- amorphous HfO2 with 6.7 OH per nm², surface O atom (bonded to H and Hf, and to Mo of the adsorbate; 0.1 Å below the adsorbate-free surface's top heavy atom; one of 2 alike) beside intact adsorbed Mo(NMe2)4, coverage 0.84 per nm²: r2SCAN ΔSCF on r2SCAN+rVV10 geometries (remark: its lab check passed, but had no case like this; one small patch, and a learned potential made the glass; a lower magnetic state wasn't used; at best metastable, as a reacted form is lower) O 1s binding energy (referenced to the vacuum level of the adsorbate-free surface, calibrated to one measured line) 536.00 eV, XPS chemical shift of O 1s from the substrate component 1.65 eV, initial-state part of BE(O 1s) − BE(substrate O 1s) 0.71 eV, final-state (screening) contribution to the O 1s binding energy shift from the substrate line 0.94 eV
- α-cristobalite SiO<sub>2</sub>(101) surface with 4.9 single silanol groups per nm², surface O atom (bonded to Si, and to Sb of the adsorbate; 0.4 Å below the adsorbate-free surface's top heavy atom) beside the adsorbed product of the step O-Sb(NMe2)2* + H2S → O-Sb(NMe2)(SH)* + HNMe2 (earlier: Sb(NMe2)3 binds at O-H and loses NMe2 as HNMe2), surface coverage 0.61 nm⁻²: r2SCAN ΔSCF on r2SCAN+rVV10 geometries (remark: its lab check passed, but had no case like this; the product may have lower forms; less sure, as electrons probably drifted into a level that the hole pulls down) O 1s binding energy (referenced to the vacuum level of the adsorbate-free surface, calibrated to one measured line) 536.83 eV, XPS chemical shift of O 1s from the substrate component -1.14 eV, final-state (screening) contribution to the O 1s binding energy shift from the substrate line -0.80 eV
- bare hexagonal La2O3(0001), surface O atom (bonded to 3 La, and to Si of the adsorbate; 0.5 Å above the adsorbate-free surface's top heavy atom) beside reacted SiHMe3 (split into C3H9Si (on O) and H (on La)), coverage 0.83 per nm²: r2SCAN ΔSCF on r2SCAN+rVV10 geometries (remark: its lab check passed, but had no case like this; other products may be lower; a little less sure, as it converged slowly) O 1s binding energy (referenced to the vacuum level of the adsorbate-free surface, calibrated to one measured line) 535.10 eV